Simulation summary

At the r2SCAN+D3(BJ) level, a P atom occupying a Se lattice site (P(Se)) (site 3 of 7) in ordered GaTe0.125Se0.875 [#1] (1-in-14 replacement) (remark: doubtful: the moment doesn't fit the electron count, so bands are partly filled on this k-mesh) shows a total spin magnetic moment of the cell of 0.556 μB and a highest spin magnetic moment among all atomic sites of 0.083 μB.
According to DFT-PBEsol, a Gd atom occupying a La lattice site (Gd(La)) in rhombohedral LaGaO3 [#167] (1-in-8 replacement) has a total spin magnetic moment of the cell of 7 μB and a highest spin magnetic moment among all atomic sites of 6.876 μB.
At the DD-r2SCANH level, a Mg atom occupying a Bi lattice site (Mg(Bi)) in Bi2Ge3O9 [#176] (1-in-4 replacement) (remark: doubtful) shows a total spin magnetic moment of the cell of 1 μB.
At the DFT-PBEsol level, a Ru atom occupying a Sn lattice site (Ru(Sn)) in stannite Cu2HgSnTe4 (1-in-4 replacement) (remark: doubtful) shows a total spin magnetic moment of the cell of 0.164 μB and a highest spin magnetic moment among all atomic sites of 0.044 μB.
According to r2SCAN+rVV10, a neutral Cl vacancy defect (v(Cl)) (site 1 of 3) in TaCl4 [#12] (40-atom simulation cell) has a total spin magnetic moment of the cell of 1 μB and a highest spin magnetic moment among all atomic sites of 0.189 μB.
According to DFT-PBEsol, a neutral native Sr interstitial (Sr(i)) in NaSrLaBr6 [#143] (27-atom simulation cell) (remark: doubtful) has a total spin magnetic moment of the cell of 0.249 μB and a highest spin magnetic moment among all atomic sites of 0.136 μB.
According to DFT-PBEsol, a neutral Al vacancy defect (v(Al)) in ordered Sc0.5Ga0.25Al0.25N [#82] (32-atom simulation cell) has a total spin magnetic moment of the cell of 1 μB and a highest spin magnetic moment among all atomic sites of 0.166 μB.
According to DFT-PBEsol, Cr substituting for Si in stishovite (SiO2) [P42/mnm] (1 in 16) has a total spin magnetic moment of the cell of 2 μB and a highest spin magnetic moment among all atomic sites of 1.705 μB.
At the r2SCAN+rVV10 level, a Pb atom occupying an Ir lattice site (Pb(Ir)) in Cs2KIrF6 [#225] (1-in-4 replacement) shows a total spin magnetic moment of the cell of 1 μB and a highest spin magnetic moment among all atomic sites of 0.330 μB.
At the DFT (r2SCAN) level, a Ta atom occupying a Ba lattice site (Ta(Ba)) in cubic BaFeO3 (1-in-8 replacement) (remark: doubtful) shows a total spin magnetic moment of the cell of 34 μB.
At the r2SCAN+rVV10 level, a Cd atom occupying a Cu lattice site (Cd(Cu)) in YCuF6 [#148] (1-in-4 replacement) shows a total spin magnetic moment of the cell of 7 μB and a highest spin magnetic moment among all atomic sites of 1.270 μB.
According to r2SCAN+rVV10, Ni substituting for Pb in galena (PbS) [Fm-3m] (1 in 16) has a total spin magnetic moment of the cell of 2 μB and a highest spin magnetic moment among all atomic sites of 1.398 μB.
At the DFT (LDA) level, a Pd atom occupying an Ir lattice site (Pd(Ir)) in IrCoGa2 [#225] (1-in-8 replacement) (remark: doubtful) shows a total spin magnetic moment of the cell of 0.094 μB.
According to r2SCAN+rVV10, a Co atom occupying a Si lattice site (Co(Si)) in stannite-type Cu2ZnSiTe4 (1-in-4 replacement) (remark: doubtful: the moment doesn't fit the electron count, so bands are partly filled on this k-mesh) has a total spin magnetic moment of the cell of 2.154 μB and a highest spin magnetic moment among all atomic sites of 2.077 μB.
At the DFT-PBEsol level, a Fe atom occupying a Sn lattice site (Fe(Sn)) in Sr2SnO4 [#138] (1-in-4 replacement) shows a total spin magnetic moment of the cell of 4 μB and a highest spin magnetic moment among all atomic sites of 3.029 μB.
According to DFT-PBEsol, I substituting for S (site 3 of 3) in Cu2ZnSnS4 [Pmn21] (1 in 16) (remark: doubtful: two programs disagree under PBEsol) has a total spin magnetic moment of the cell of 0.918 μB.
According to optB86b-vdW, a neutral Mg-on-Nb antisite (site 2 of 2) in MgZrNb2O8 [C2] (24-atom cell) has a total spin magnetic moment of the cell of 3 μB and a highest spin magnetic moment among all atomic sites of 0.577 μB.
At the r2SCAN+D3(BJ) level, an Ir atom occupying a Sn lattice site (Ir(Sn)) in ilmenite-type CaSnO3 (1-in-8 replacement) shows a total spin magnetic moment of the cell of 1 μB.
At the DFT (LDA) level, a Na atom occupying a vanadium lattice site (Na(V)) in Sr3V2O8 [#166] (1-in-4 replacement) shows a total spin magnetic moment of the cell of 4 μB and a highest spin magnetic moment among all atomic sites of 0.981 μB.
According to DFT-PBEsol, a S atom occupying a Cl lattice site (S(Cl)) in LiH3N3C3O3Cl [#160] (1-in-4 replacement) has a total spin magnetic moment of the cell of 1 μB and a highest spin magnetic moment among all atomic sites of 0.488 μB.
According to DFT (r2SCAN), a N atom occupying an O lattice site (N(O)) (3-fold site) in ZnIn2TiO6 [#146] (1-in-24 replacement) has a total spin magnetic moment of the cell of 1 μB and a highest spin magnetic moment among all atomic sites of 0.661 μB.
According to DFT-PBEsol, a S atom occupying a Cl lattice site (S(Cl)) in Ba2H2O2ClI [#156] (1-in-4 replacement) has a total spin magnetic moment of the cell of 0.955 μB and a highest spin magnetic moment among all atomic sites of 0.338 μB.
According to v2-sregTM, Na substituting for Mg in Mg2Si2PAs3 [C2] (1 in 8) has a total spin magnetic moment of the cell of 0.995 μB and a highest spin magnetic moment among all atomic sites of 0.213 μB.
At the DFT (r2SCAN) level, a Se atom occupying a Cu lattice site (Se(Cu)) in SrCu2O2 [#70] (1-in-12 replacement) shows a total spin magnetic moment of the cell of 1.002 μB and a highest spin magnetic moment among all atomic sites of 0.259 μB.